Computed values

formula, space group, system, theory, remark, result
AlScLu2O6, "R3, No. 146", "Zr dopant on a Sc site (Zr_{Sc}), 1 out of 4", r²SCAN+rVV10, -, total magnetic moment per cell 1 μ_B; maximum atom-resolved spin moment 0.164 μ_B
ZnLi2GeSe4, "Pc, No. 7", "Br dopant on a Se site (Br_{Se}) (site 3 of 4), 1 out of 16", DFT-r2SCAN, -, total magnetic moment per cell 1 μ_B; maximum atom-resolved spin moment 0.240 μ_B
InRuBa2O6, "Fm-3m, No. 225", "Cl dopant on an O site (Cl_{O}), 1 out of 18", vdW-DF2, not the ground state, total magnetic moment per cell 7.998 μ_B; maximum atom-resolved spin moment 1.869 μ_B
monoclinic gallium(II) telluride, -, "Hg dopant on a Ga site (Hg_{Ga}) (site 1 of 3), 5.56% Hg doping", r²SCAN+D3(BJ)-ATM, doubtful, total magnetic moment per cell 0.250 μ_B; maximum atom-resolved spin moment 0.031 μ_B
Sn2S3Te, -, "Bi dopant on a Sn site (Bi_{Sn}) (next to 4 S and 2 Te) in a sheet, 1 out of 12", HISS, doubtful, total magnetic moment per cell 1 μ_B
Mg2PN3, "Cmc2_1, No. 36", "Se dopant on a P site (Se_{P}), 1 out of 6", TM, -, total magnetic moment per cell 0.999 μ_B; maximum atom-resolved spin moment 0.327 μ_B
RbSbS2, "P-1, No. 2", "N dopant on a S site (N_{S}) (site 4 of 4), 1 out of 16", DFT-r2SCAN, -, total magnetic moment per cell 1 μ_B; maximum atom-resolved spin moment 0.358 μ_B
AgBC4N4, P-43m, "Mo substituting for Ag, 1 in 4", vdW-DF-cx, -, total magnetic moment per cell 1 μ_B; maximum atom-resolved spin moment 0.488 μ_B